Crystal  Case  Method  Hirshfeld charge of the chlorine atom [e]  Hirshfeld charge of the oxygen atom [e]  Hirshfeld charge of the fluorine atom [e]
gaseous ClOF  name: fluorooxochlorine  ωB97X-D3(BJ)  0.40  -0.26  -0.14